Computed values

ZrMnNi6 (P4/mmm, tetragonal) / r2SCAN+rVV10 / volume: 11.9 Å³ per atom
MgCuAgZn6 (Cm, monoclinic), ε_biax = -0.75% in the (010) plane / r2SCAN meta-GGA / volume: 14.5 Å³ per atom
PbZnSSe (P63mc, hexagonal) / HSE06 hybrid DFT / volume: 28.7 Å³ per atom
Ta4Mo3 (I4/mmm, tetragonal), uniaxial strain ∥ [100]: +1% / DFT (PBEsol) / volume: 16.6 Å³ per atom